When the initial uptake of bis(ethylcyclopentadienyl)ruthenium after the inhibitor hexamethyldisilazane (100 Pa; a full layer wherever it stays) on bare Ru(0001) versus methylated amorphous SiO2 (a model of SiOCH), with 2.8 Si-CH3 and 1.4 OH per nm² (precursor at 10 Pa) is calculated with transition-state theory on r2SCAN+rVV10 (no better than guessing on published processes) (remark: this method missed its lab check on sticking probabilities; first steps on ideal surfaces, not a film's selectivity; one patch of a glass that a learned potential made; the slab may have a lower form; this approach missed its lab check on selectivity; uptake on Ru(0001) is rough), the log10(R_Ru(0001)/R_SiOCH) for uptake at 150 °C is 24.9, the log10(R_Ru(0001)/R_SiOCH) for uptake at 250 °C is 19.0 and the log10(R_Ru(0001)/R_SiOCH) for uptake at 350 °C is 15.1.